The (101) surface plane of Mn1 Ni5 Pt4 [P4/m, no. 83] (9.2 Å slab) was studied in r2SCAN meta-GGA, where its mean distance to the nearest neighbour equals 2.527 Å, its distance between the film's outermost nuclei equals 8.426 Å and its shortest distance between two atoms equals 2.440 Å.

Within r2SCAN meta-GGA, the (10-10) surface plane of Co1 Cu1 Sn2 [P-3m1, no. 164] (3.4 Å slab) is found to have a mean distance to the nearest neighbour of 2.563 Å, a distance between the film's outermost nuclei of 2.081 Å and a shortest distance between two atoms of 2.540 Å.